First-principles data

## LiBi3O6 (R3), (10-11) surface
r2SCAN+rVV10 results
surface energy: 0.59 J/m2

## CaBeSi(1 1 2) (I41md), alt. termination
r2SCAN results
surface energy: 1.04 J/m2

## CaSn3(1 1 1) (Pm-3m)
r2SCAN+rVV10 results
surface energy: 0.64 J/m2

## BaPdPb(0 1 0) (Pnma)
r2SCAN results
surface energy: 0.57 J/m2

## Ca2Pt3Ga (R-3m), (0001) surface, another cut
r2SCAN results
surface energy: 1.15 J/m2

## SrNi2Ge2(0 0 1) (I4/mmm), spin-unpolarized
PBE results
surface energy: 0.95 J/m2

## UTiO5(0 1 0) (P2221)
r2SCAN+rVV10 results
surface energy: 0.93 J/m2

## RbNi2P2(0 0 1) (I4/mmm), spin-unpolarized
PBE results
surface energy: 0.32 J/m2

## Zr11Te8(0 0 1) (C2/m)
r2SCAN+rVV10 results
surface energy: 0.47 J/m2

## CaLaNi4(1 1 1) (F-43m), alternative termination, non-spin-polarized
r2SCAN+rVV10 results
surface energy: 1.41 J/m2

## ThNi (Pnma), (001) surface, no spin
PBE results
surface energy: 1.15 J/m2

## CaAuAs (P63/mmc), (10-11) surface
PBE results
surface energy: 0.59 J/m2

## LaIrGe(0 0 1) (P4/nmm)
r2SCAN+rVV10 results
surface energy: 0.56 J/m2

## YRu(2 1 0) (Pm-3m)
PBE results
surface energy: 1.59 J/m2

## IrPS (P213), (211) surface
r2SCAN results
remark: may be polar
surface energy: 2.10 J/m2

## Sr2PdAu (Fm-3m), (110) surface
r2SCAN results
surface energy: 0.60 J/m2

## Cs2Li5Pt10 (Amm2), (100) surface
r2SCAN results
surface energy: 0.32 J/m2

## LiRe2Al2 (I4/mmm), (001) surface
r2SCAN+rVV10 results
surface energy: 1.29 J/m2

## Ba2Sb(1 0 1) (I4/mmm)
r2SCAN+rVV10 results
surface energy: 0.52 J/m2

## magnesium methanide (Mg2C) (Fm-3m), (1 1 1) facet
r2SCAN+rVV10 results
surface energy: 1.09 J/m2

## PbCdI4(4 0 -1) (C2/m)
r2SCAN+rVV10 results
surface energy: 0.18 J/m2

## molybdenum diphosphide (MoP2) (C2/m), (2 0 -1) facet
r2SCAN results
surface energy: 1.17 J/m2

## YPb2(0 1 0) (Cmcm)
PBE results
surface energy: 0.62 J/m2

## HfOs (Pm-3m), (211) surface
r2SCAN results
surface energy: 3.08 J/m2